* Fe2RhPt3 (No. 65): r2SCAN mean Bader basin volume V_Bader of Fe 10.0 Å3, mean Bader basin volume V_Bader of Rh 14.2 Å3, mean Bader basin volume V_Bader of Pt 17.1 Å3
* MoPdAu (No. 107): r2SCAN DOS at the Fermi level (SOC included) 0.67 per eV per atom
* Ti2Nb4C3S3 (No. 15): r2SCAN volume 13.4 A^3/atom
* Cs2LiIn3F12 (R-3m): r2SCAN formation energy -2.92 eV per atom
* Ba2Ca(PO4)2 (No. 12): r2SCAN average partial charge on barium by Bader partitioning 1.67 e, average partial charge on calcium by Bader partitioning 1.66 e, average partial charge on phosphorus by Bader partitioning 3.85 e, average partial charge on oxygen by Bader partitioning -1.59 e
* FrTi2Cl7 (No. 11): r2SCAN+U+rVV10 hole eff. mass (b direction) 47 m_0
* Ba5IrBr5 (C2/m): r2SCAN+rVV10 hole eff. mass (14° from ab-plane normal) 1.1 m_0, hole eff. mass (b direction) 1.2 m_0, hole effective mass mh* at 14° from [100] 5.5 m_0
* TaRh3Ga2 (No. 123): r2SCAN plasma frequency ωp 5.17 eV, vF,rms 6.92 ×10⁵ m/s, λ × ρ0 13.2 ×10⁻¹⁶ Ω m², lowest plasma frequency ωp 4.76 eV, ωp,max 5.36 eV, ρ0λ along the best axis 11.7 ×10⁻¹⁶ Ω m²